First-principles data

Compound  Case  Method  Remark  QTAIM charge of the reacting Ru atom at the transition state [e]  QTAIM charge of the reacting C atom at the transition state [e]  QTAIM charge of the reacting H atom at the transition state [e]
clean Ru(0001) surface  reaction HfCpCl3 → C5H4Cl3Hf* + H* (by C-H scission; HfCpCl3 = trichloro(cyclopentadienyl)hafnium) at a full inhibitor layer of (dimethylamino)trimethylsilane (bound by SiMe3(NMe2) → SiC5H14N* + ½ H2; 1.9 per nm²), supercell area of 1.57 nm²  r2SCAN+rVV10  the inhibitors move aside, over an unknown barrier  0.08  -0.35  -0.04